First-principles data

[r2SCAN+rVV10 + harmonic transition-state theory on rescaled r2SCAN geometries and vibrations] hexagonal ruthenium (P6₃/mmc), interstitial Cl (Clᵢ) diffusion, along the fastest axis, almost isotropic, HCl and H₂ partial pressures of 1 bar each, dilute-solution approximation, compound formation neglected (remark: not checked against measurements; the small cell strains the interstitial, raising its energy; the small cell strains the saddle, raising its energy): log10 of the permeability in atoms/(m s) (100 °C) = -99.6, log10 of the permeability in atoms/(m s) (400 °C) = -47.6, log10 of the permeability in atoms/(m s) (800 °C) = -23.4
[DFT (r2SCAN)] a-InGaZnO₄ obtained at a quenching rate of 3 K ps⁻¹, In atom (bonded to 4 O and 1 H; to 5 O without the defect; 1.74 Å from the defect) at an O vacancy holding one H (charge +1; as H on metal; the missing O was bonded to 1 In, 1 Ga and 1 Zn; nearest metals In at 1.7 Å, Ga at 2.1 Å, Zn at 2.2 Å, Zn at 2.8 Å and Ga at 3.0 Å) (remark: such values missed their lab check, which had only other elements; a learned potential made the glass): quadrupole coupling C_Q of ¹¹⁵In = 351 MHz, field-gradient asymmetry η = 0.24
[PBEsol on rescaled r2SCAN geometries] cubic rhodium (Fm3̄m), free-standing wire, 0.98 nm across and running along [100],, 21 atoms per unit cell (remark: functionals differ widely on its moments): largest atomic magnetic moment = 0.00 μB
[DFT (r2SCAN)] orthorhombic disilicon dinitride oxide (Cmc2₁), defect pair of a N-site vacancy and interstitial H, charge -2, C1 symmetry, local vibrational mode: the only one, mainly a stretch of Si-H (remark: the neighbours' giving way would lower it by roughly 2%): anharmonic fundamental wavenumber (along this mode alone) = 1741 cm-1, anharmonic first-overtone wavenumber = 3433 cm-1, anharmonic fundamental wavenumber (with D in place of H) = 1259 cm-1, anharmonic H/D wavenumber ratio = 1.383, anharmonic change of the wavenumber (from the harmonic one) = -2.9 %